Calculated properties

## Hg3Zn3Se4Te2 (Cm), +1.6% biaxial strain in the (100) plane, other dimensions held
Stillinger-Weber (force field) results
strain energy Es: 5.410 meV atom⁻¹
⟨σ∥⟩ (tension positive): 1.931 GPa